Task: estimate the r²SCAN+rVV10 result for N2O adsorbed on silanol-terminated α-cristobalite SiO2(101), 4.9 single (non-geminal) silanols per nm² (coverage 0.61 per nm², intact).
Answer: shortest hydrogen bond (O-H···N, from the surface's H to the acceptor) 2.28 Å, largest change in N-O bond length on adsorption -0.003 Å and largest change in N-N bond length on adsorption -0.001 Å